MACE-MPA-0 (machine-learned potential) gives CuGaSe4Zn2 [#160] (+2% equibiaxial strain in (0001)) a strain-induced change in total energy of 5.700 meV per atom and a ⟨σ∥⟩ (tension positive) of 1.861 GPa.
MACE-MPA-0 (machine-learned potential) gives As2GaIn2P [#8] (under uniaxial strain of +1% in the [001] direction, other dimensions fixed) a strain-induced change in total energy of 0.852 meV per atom and an axial stress under uniaxial loading (tensile positive) of 1.017 GPa.
MACE-MPA-0 (machine-learned potential) predicts that La2FeAlO6 [R-3] (+1% biaxial strain in the (0001) plane) has a strain-induced change in total energy of 2.551 meV per atom and a ⟨σ∥⟩ (tension positive) of 3.415 GPa.
MACE-MPA-0 (machine-learned potential) predicts that MnO3Ti-I (uniaxial strain ∥ [0001]: +1%) has a strain-induced change in total energy of 0.679 meV per atom and an axial stress under uniaxial loading (tensile positive) of 1.917 GPa.
GGA-PBEsol predicts that Co2GeRu2SiZn2 [#115] (+2.25% [100]/[001] shear strain) has a strain-induced change in total energy of 1.751 meV per atom and a τ of 2.133 GPa.
PET-OMAD-S (machine-learned potential) gives ScAgS2 [R3m] (+4.5% shear strain between [0001] and [11-20]) a strain-induced change in total energy of 1.908 meV per atom and a τ of 0.636 GPa.
GGA-PBEsol predicts that HfPtSi [Pnma] (+2% biaxial strain in the (001) plane, other dimensions held) has a strain-induced change in total energy of 17.36 meV per atom and a ⟨σ∥⟩ (tension positive) of 8.475 GPa.
rigid-ion Morse (force field) predicts that GeMg2O6Ti [#146] ((0001) biaxial strain, ε∥ = -3%, ε⊥ = 0) has a strain-induced change in total energy of 30.18 meV per atom and a ⟨σ∥⟩ (tension positive) of -16.81 GPa.
PET-OMat-S (machine-learned potential) gives TaWCo6 [P4/mmm] (-3.6% uniaxial strain along [110]) a strain-induced change in total energy of 18.88 meV per atom and an axial stress under uniaxial loading (tensile positive) of -14.84 GPa.
PBE+D3(BJ) predicts that S2W [#194] (+2% equibiaxial strain in (0001)) has a strain-induced change in total energy of 12.37 meV per atom and a ⟨σ∥⟩ (tension positive) of 5.634 GPa.
GGA-PBEsol gives Ga6PN5 [P31m] (+1.5% biaxial strain in the (0001) plane, other dimensions held) a strain-induced change in total energy of 6.815 meV per atom and a ⟨σ∥⟩ (tension positive) of 5.561 GPa.
r2SCAN+D3(BJ) gives MgO4Zn3 [#38] (under uniaxial strain of -3.6% in the [010] direction, other dimensions fixed) a strain-induced change in total energy of 10.97 meV per atom and an axial stress under uniaxial loading (tensile positive) of -8.326 GPa.
PET-OMAD-S (machine-learned potential) predicts that SnGeSiN4 [Pm] (+2% biaxial strain in the (001) plane) has a strain-induced change in total energy of 8.516 meV per atom and a ⟨σ∥⟩ (tension positive) of 5.200 GPa.
GGA-PBE predicts that CdO3Sn [#12] (-3% equibiaxial strain in (001)) has a strain-induced change in total energy of 12.20 meV per atom and a ⟨σ∥⟩ (tension positive) of -4.464 GPa.
PET-OMat-S (machine-learned potential) gives Sc5YN6 [C2/m] (+2% uniaxial strain along [100]) a strain-induced change in total energy of 4.441 meV per atom and an axial stress under uniaxial loading (tensile positive) of 5.706 GPa.
EAM (force field) gives Co2Fe4NiPt [#38] (uniaxial strain ∥ [100]: -2.4%) (remark: doubtful: it relaxed to a cell whose proportions differ from the given one's by over 8%) a strain-induced change in total energy of 1.751 meV per atom and an axial stress under uniaxial loading (tensile positive) of -2.044 GPa.